r²SCAN+rVV10 gives a two-dimensional structure of monoclinic Hf₂ZrSn₂S₁₀ (#8) (1 ML) an electron affinity χ of 5.74 eV. HISS gives the tetragonal Al₂CS(110) surface (#122) (8.9 Å thick film) an electron affinity χ of 3.67 eV. r²SCAN predicts that the tetragonal Pb₅SSe₄(001) surface (#87) (12.1 Å thick film) has an electron affinity χ of 3.15 eV. HSE06 gives the cubic TiSe₂(001) surface (#227) (7.5 Å thick film) an electron affinity χ of 5.32 eV. r²SCAN gives the (001) surface of SrCrO4 (I41/a) (9.2 Å film) an electron affinity χ of 4.57 eV. rVV10 gives a two-dimensional structure of orthorhombic AuInTe₂ (#49) (4 layers thick) an electron affinity χ of 4.80 eV. PBEsol predicts that the monoclinic AcHO₂(100) surface (#4) (17.0 Å thick film) has an electron affinity χ of 1.31 eV. HSE06 predicts that the orthorhombic KNa₄I₅(100) surface (#71) (9.2 Å thick film) has an electron affinity χ of 2.04 eV. r²SCAN+D3(BJ)-ATM predicts that the orthorhombic Ga₅P₂Sb₃(100) surface (#44) (8.3 Å thick film) has an electron affinity χ of 3.97 eV. PBEsol predicts that the B-Ta₂O₅(001) surface (#15) (13.4 Å thick film) has an electron affinity χ of 5.76 eV. As measured, Ta2O5 (phase not stated) has an electron affinity of 3.2 eV. r²SCAN+D3(BJ) gives the orthorhombic Cu₂HgSiSe₂Te₂(110) surface (#42) (5.9 Å thick film) an electron affinity χ of 5.06 eV. PBEsol gives the monoclinic Ga₅AlP₄As₂(010) surface (#8) (5.8 Å thick film) an electron affinity χ of 5.11 eV. HSE06 predicts that the trigonal BaMnWO₆(112̄0) surface (#149) (7.6 Å thick film) has an electron affinity χ of 4.42 eV. PBEsol+D3 predicts that the trigonal MgZn₂N₂(101̄1) surface (#164) (7.7 Å thick film) has an electron affinity χ of 3.30 eV. HSE06 gives the monoclinic AuAlS₂(010) surface (#13) (10.6 Å thick film) an electron affinity χ of 3.31 eV. HSE06 predicts that the cubic NH₄At(110) surface (#215) (9.2 Å thick film) has an electron affinity χ of 2.22 eV. HSE06 gives the monoclinic RbAuSeS₂(110) surface (#15) (10.9 Å thick film) an electron affinity χ of 3.06 eV. HSE06 gives the orthorhombic BeZnTe₂(010) surface (#26) (14.3 Å thick film) an electron affinity χ of 2.93 eV. optB88-vdW gives a two-dimensional structure of monoclinic W₃MoS₄Te₄ (#8) (1 ML) an electron affinity χ of 3.94 eV. r²SCAN predicts that the trigonal BaCu₂Se₂(112̄0) surface (#164) (6.3 Å thick film) has an electron affinity χ of 2.01 eV. r²SCAN+rVV10 predicts that a two-dimensional structure of trigonal SnBr₂ (#164) (4 layers thick) has an electron affinity χ of 4.25 eV. r²SCAN predicts that the tetragonal Mg₅ZnO₆(110) surface (#115) (11.9 Å thick film) has an electron affinity χ of 2.86 eV. r²SCAN+SOC predicts that the (11-20) surface of LaYBi2 (R-3m) (4.5 Å film) has an electron affinity χ of 3.31 eV. r²SCAN gives the tetragonal Zr₂N₂O(101) surface (#139) (11.3 Å thick film) an electron affinity χ of 2.67 eV.